Computed values

According to vdW-DF-C09, intermetallic FeCo$_{3}$Sn$_{8}$ (P422, #89) (remark: doubtful: it includes the strain energy of another functional's geometry) has a FeSn$_{2}$–CoSn$_{2}$ mixing energy (I4/mcm endmembers as reference) of 13.37 meV per atom.
According to DFT (LDA), Ca$_{2}$BiSbO$_{6}$ (R-3, #148) has an E$_{form}$ of -2.4 eV/atom.